r2SCAN+rVV10 predicts that the CsPd2Sb2(103) surface (I4/mmm) (remark: perhaps lowered by a distortion) has a surface energy γ of 0.43 J/m².
r2SCAN predicts that the scheelite-type SrMoO4(101) surface (I4_1/a) has a surface energy γ of 0.65 J/m².
r2SCAN predicts that the TiNb13ReB30(10-12) surface (P-6m2) has a surface energy γ of 2.44 J/m².
r2SCAN+rVV10 predicts that the (027) surface of In2Ga4SeS5 (Cc) (remark: perhaps lowered by a distortion) has a surface energy γ of 0.67 J/m².
r2SCAN+rVV10 gives the (101) surface of Bi23MoAs8Te24 (P1) (remark: perhaps lowered by a distortion) a surface energy γ of 0.33 J/m².
r2SCAN gives the (210) facet of ZnGaO(BO3) (Pnma) a surface energy γ of 0.74 J/m².
r2SCAN+rVV10 gives the orthorhombic CaF2(102) surface a surface energy γ of 0.89 J/m². When CaF2 (fluorite, Fm-3m) is measured, the surface energy is 0.45 J/m² (controlled cleavage).
r2SCAN predicts that the (110) surface of BeGeP2 (Pna21) has a surface energy γ of 1.00 J/m².
r2SCAN gives the Hf3TaO6(001) surface (Cmm2) a surface energy γ of 1.44 J/m².
r2SCAN predicts that the (101) surface of HfGaAlSi (I-4m2) has a surface energy γ of 1.29 J/m².
r2SCAN+rVV10 predicts that the (0001) surface of Ru3Rh3Pt4Ge2 (P3m1) has a surface energy γ of 1.68 J/m².
r2SCAN+rVV10 gives the cubic SrTaO3(110) surface a surface energy γ of 1.53 J/m².
r2SCAN+rVV10 gives the Ru2ZnSn(311) surface (Fm-3m) a surface energy γ of 2.05 J/m².
r2SCAN gives the ScTiCo2Si2(100) surface (P2_1/m) a surface energy γ of 1.99 J/m².
r2SCAN predicts that the ScMoGe(101) surface (Pnma) has a surface energy γ of 1.79 J/m².
r2SCAN predicts that the Ir5Ge3(041) surface (Pbam) has a surface energy γ of 1.44 J/m².
PBEsol predicts that the (01-13) surface of BeHfN2 (P3m1) (remark: may be polar) has a surface energy γ of 1.75 J/m².
r2SCAN+rVV10 predicts that the (20-23) surface of Ba2Ir (P63/mmc) has a surface energy γ of 0.25 J/m².
r2SCAN predicts that the HgIn14Ge6S28(011) surface (P1) (remark: may be polar) has a surface energy γ of 0.27 J/m².
r2SCAN predicts that the Ba4Ce2BiNbO12(0001) surface (R-3) (remark: may be polar) has a surface energy γ of 1.52 J/m².
r2SCAN+rVV10 predicts that the HgIn2SnS6(211) surface (I4_1/amd) has a surface energy γ of 0.50 J/m².
r2SCAN predicts that the MgMoN2(10-14) surface (P6_3/mmc) has a surface energy γ of 2.86 J/m².
r2SCAN+U gives the (213) surface of wulfenite (PbMoO4) (I41/a) a surface energy γ of 0.33 J/m².
r2SCAN+U gives the Pd3Ti2Ta2O12(20-1) surface (C2/m) a surface energy γ of 1.03 J/m².
r2SCAN gives the LaAgPb2(221) surface (P4/mmm) a surface energy γ of 0.69 J/m².
r2SCAN gives the α-Ta3Ge(310) surface a surface energy γ of 2.48 J/m².
r2SCAN gives the CaNd3Ru4O12(100) surface (Pm) a surface energy γ of 1.45 J/m².
PBEsol predicts that the Ta3Re4Al(102) surface (I4/mmm) has a surface energy γ of 3.48 J/m².
r2SCAN gives the Au3Ge2P4(100) surface (C2/c) a surface energy γ of 0.77 J/m².
r2SCAN gives the La2MgAl2O7(211) surface (P-42_1m) a surface energy γ of 1.25 J/m².
r2SCAN gives the (001) surface of Cu2SeS (I-42d) a surface energy γ of 0.51 J/m².
r2SCAN gives the CuZn2ScO4(11-20) surface (P-3m1) a surface energy γ of 1.20 J/m².